Computed values

Task: estimate the LDA result for RbCO3 in R-3c (remark: doubtful: it relaxed to a cell whose proportions differ from the given one's by over 8%; without LO-TO splitting).
Answer: highest zone-center phonon frequency 1464 cm-1

Q: What does r2SCAN-L give for barium scandium iron oxide (Ba2ScFeO6) in Fm-3m (remark: not the ground state)?
A: The net magnetic moment is 0.3 μB/atom.

Q: What does HSE06 give for Mg4Se2SnTe3 in R3m?
A: The formation energy is -0.9 eV/atom.

Task: estimate the r2SCAN result for Ag2S4SiZn in Pmn21 (under biaxial strain of -2% in the (001) plane).
Answer: lowest optical phonon at the zone centre (negative if imaginary) 35.18 cm⁻¹, mean electronic relative permittivity 5.911 and long-wavelength refractive index (mean over directions) 2.431

Q: What does PBEsol+D3 give for ordered MgSe0.25Te0.75 in R3m?
A: The calculated smallest direct gap is 2.056 eV.

Task: estimate the WC result for the Nb-Pb compound Nb5Pb in Cmmm.
Answer: calculated band gap 0.0 eV

Q: What does r2SCAN+rVV10 give for zirconium tantalum silicide (Zr2TaSi6) in C222 (remark: doubtful: it includes the strain energy of another functional's geometry)?
A: The formation energy is -0.5 eV/atom.

Q: What does r2SCAN give for CsHTe3 in P21?
A: The mean distance from the Te site to its first shell of neighbours is 2.560 Å.

Q: What does Stillinger-Weber (force field) give for ordered Cd0.8Hg0.2S0.6Te0.4 in R3m (+2.25% shear deformation between [11-20] and [1-100]) (remark: without LO-TO splitting)?
A: The highest zone-center phonon frequency is 354 cm-1.

Task: estimate the DSH result for magnesium zirconium tin oxide (Mg4ZrSnO8) in P2/m.
Answer: calculated band gap 6.9 eV

Q: What does HSE06 give for cobalt monoboride in P-6m2?
A: The lowest optical phonon at the zone centre (negative if imaginary) is 555.0 cm⁻¹.

Q: What does M06-SX give for barium rhodium silicide (BaRhSi2) in R-3m?
A: The density of states within about 0.2 eV of the Fermi level is 0.481 states/eV per atom and the mean Fermi velocity is 6.473 10⁵ m/s.